Calculated properties

1. rhombohedral intermetallic U₂Co₃Al [No. 166], element: H: r²SCAN mean binding energy of hydrogen atoms in the host's interstices 0.27 eV, volume expansion upon H insertion 32.1 %, number of H atoms inserted per formula unit 6, energy above the convex hull of competing phases when fully loaded with hydrogen 181 meV atom⁻¹, ΔV per inserted H atom 4.7 Å³
2. rhombohedral intermetallic Zr₂Co₃Al [No. 166], element: H: r²SCAN mean binding energy of hydrogen atoms in the host's interstices 0.37 eV, volume expansion upon H insertion 16.0 %, number of H atoms inserted per formula unit 6, energy above the convex hull of competing phases when fully loaded with hydrogen 110 meV atom⁻¹, ΔV per inserted H atom 2.4 Å³